Simulation summary

With r²SCAN+D3(BJ)-ATM, we obtain for In3Ga2P4Sb in R3m a calculated bandgap of 0.00 eV.
With rVV10, we obtain for HfZr4Se10 in P-3m1, no. 164 (uniaxial strain ε = +3% along [11-20]) (remark: without LO-TO splitting) a top zone-centre optical mode of 241 cm^-1.
Calculations on HfTaW2Si2 in Fmm2, no. 42 with WC yield a near-Fermi-level density of states (DOS, window half-width ≈ 0.2 eV) of 0.727 states/eV per atom.
Calculations on Sn4ZrS4Se6 in P3m1, no. 156 with rVV10 yield a lowest Γ-point phonon frequency excluding acoustic modes (imaginary reported as negative) of 13.42 cm^-1.
Calculations on chalcopyrite lithium indium ditelluride with r2SCAN meta-GGA yield a lowest Γ-point phonon frequency excluding acoustic modes (imaginary reported as negative) of 45.92 cm^-1, a one-third of the trace of the high-frequency dielectric tensor of 6.387 and a directionally averaged long-wavelength refractive index of 2.527.
Calculations on TaNiSi in F-43m (+2% biaxial strain in the (001) plane, other dimensions held) with DFT (PBEsol) (remark: without LO-TO splitting) yield a top zone-centre optical mode of 297 cm^-1.
Calculations on ScTa2Ru3 in P4/mmm with PET-OMAD-S (machine-learned potential) yield a formation enthalpy of -0.51 eV atom⁻¹.
With HISS, we obtain for CaMnF6 in R-3, no. 148 (+1.5% (0001) biaxial strain, out-of-plane dimension fixed) a lowest Γ-point phonon frequency excluding acoustic modes (imaginary reported as negative) of 32.88 cm^-1.